First-principles data

DFT-r2SCAN predicts that tetragonal Zr4CuP (space group P4/mcc) has an intraband plasma frequency Ω_p of 3.1 eV, a Fermi velocity v_F (rms) of 0.32 ×10⁶ m/s, a total density of states at E_F (spin up + spin down) of 0.68 per eV per atom, a λ of 0.45, a λ_tr of 0.49 and a median phonon energy weighted by α_tr²F(ω)/ω of 17 meV.
DFT-r2SCAN predicts that Rb (space group Im-3m) has an intraband plasma frequency Ω_p of 3.8 eV, a Fermi velocity v_F (rms) of 0.79 ×10⁶ m/s, a total density of states at E_F (spin up + spin down) of 0.85 per eV per atom, a λ of 0.10, a λ_tr of 0.06 and a median phonon energy weighted by α_tr²F(ω)/ω of 4.5 meV. In experiments on it, the plasma energy is 3.65 eV (from optical plasma edge, core polarisation neglected).
PBEsol with spin–orbit coupling predicts that orthorhombic Sc4Sb3Se (space group Cmmm) has an intraband plasma frequency Ω_p of 3.6 eV, a Fermi velocity v_F (rms) of 0.61 ×10⁶ m/s, a total density of states at E_F (spin up + spin down) of 0.31 per eV per atom, a λ of 0.21, a λ_tr of 0.26 and a median phonon energy weighted by α_tr²F(ω)/ω of 21 meV.
DFT-r2SCAN gives BaCuAl6 (space group P4/mmm) an intraband plasma frequency Ω_p of 4.6 eV, a Fermi velocity v_F (rms) of 0.72 ×10⁶ m/s, an Allen–Dynes logarithmically averaged phonon energy of 20 meV, a coupling-weighted RMS phonon energy of 26 meV, a λ⟨ω²⟩ of 230 meV² and an energy below which phonons contribute 50% of the EPC constant λ of 22 meV.
DFT-r2SCAN gives orthorhombic LaRhSi2 (space group Cmcm) an intraband plasma frequency Ω_p of 4.6 eV, a Fermi velocity v_F (rms) of 0.59 ×10⁶ m/s, an Allen–Dynes logarithmically averaged phonon energy of 16 meV, a coupling-weighted RMS phonon energy of 21 meV, a λ⟨ω²⟩ of 310 meV² and an energy below which phonons contribute 50% of the EPC constant λ of 14 meV.
DFT-r2SCAN gives MgCu2-type BaPt2 an intraband plasma frequency Ω_p of 3.4 eV, a Fermi velocity v_F (rms) of 0.46 ×10⁶ m/s, an Allen–Dynes logarithmically averaged phonon energy of 9.1 meV, a coupling-weighted RMS phonon energy of 10 meV, a λ⟨ω²⟩ of 34 meV² and an energy below which phonons contribute 50% of the EPC constant λ of 10 meV.
DFT-r2SCAN gives orthorhombic DyPt2Si (space group Pnma) a Drude plasma frequency in the a direction of 2.3 eV, an ω_p (E ∥ b) of 3.1 eV and a plasma frequency ω_p along c of 3.0 eV.
DFT-r2SCAN gives rhombohedral ZrTaC2 (space group R-3m) an intraband plasma frequency Ω_p of 6.2 eV, a Fermi velocity v_F (rms) of 0.81 ×10⁶ m/s, a total density of states at E_F (spin up + spin down) of 0.27 per eV per atom, a λ of 0.58, a λ_tr of 0.71 and a median phonon energy weighted by α_tr²F(ω)/ω of 25 meV.
DFT-r2SCAN gives TaRh3Al2 (space group P4/mmm) a Drude plasma frequency in the a direction of 5.5 eV and a plasma frequency ω_p along c of 5.3 eV.
DFT-PBEsol predicts that orthorhombic Ca2Ni7P4 (space group Pmn2_1) has an intraband plasma frequency Ω_p of 1.9 eV, a Fermi velocity v_F (rms) of 0.18 ×10⁶ m/s, a total density of states at E_F (spin up + spin down) of 0.57 per eV per atom, a λ of 0.31, a λ_tr of 0.31 and a median phonon energy weighted by α_tr²F(ω)/ω of 21 meV.
DFT-r2SCAN predicts that tetragonal Nb4N5 (space group I4/m) has a Drude plasma frequency in the a direction of 2.9 eV and a plasma frequency ω_p along c of 7.7 eV.
PBEsol with spin–orbit coupling predicts that hexagonal Zr5GeSb3 (space group P6_3/mcm) has a Drude plasma frequency in the a direction of 2.3 eV and a plasma frequency ω_p along c of 3.0 eV.
DFT-r2SCAN gives L12 MgPt3 an intraband plasma frequency Ω_p of 6.7 eV, a Fermi velocity v_F (rms) of 0.52 ×10⁶ m/s, a total density of states at E_F (spin up + spin down) of 0.96 per eV per atom, a λ of 0.51, a λ_tr of 0.51 and a median phonon energy weighted by α_tr²F(ω)/ω of 13 meV.
PBEsol with spin–orbit coupling gives hexagonal ThRh2 (space group P6_3/mmc) a Drude plasma frequency in the a direction of 2.0 eV and a plasma frequency ω_p along c of 1.7 eV.
PBEsol with spin–orbit coupling predicts that tetragonal Pt5InAs (space group P4/mmm) has an intraband plasma frequency Ω_p of 2.8 eV, a Fermi velocity v_F (rms) of 0.63 ×10⁶ m/s, an Allen–Dynes logarithmically averaged phonon energy of 11 meV, a coupling-weighted RMS phonon energy of 13 meV, a λ⟨ω²⟩ of 19 meV² and an energy below which phonons contribute 50% of the EPC constant λ of 11 meV.
DFT-r2SCAN predicts that orthorhombic Sr4GaSi3 (space group Pmm2) has an intraband plasma frequency Ω_p of 2.2 eV, a Fermi velocity v_F (rms) of 0.47 ×10⁶ m/s, a total density of states at E_F (spin up + spin down) of 0.24 per eV per atom, a λ of 0.19, a λ_tr of 0.19 and a median phonon energy weighted by α_tr²F(ω)/ω of 15 meV.